First-principles data

formula	space group	method	valence spin splitting [meV]	valence spin splitting coefficient α [eV Å]	conduction spin splitting [meV]	conduction spin splitting coefficient α [eV Å]
Li4(OH)3I	P2_1/m	r2SCAN with spin–orbit coupling	0.00	0.00	0.00	0.00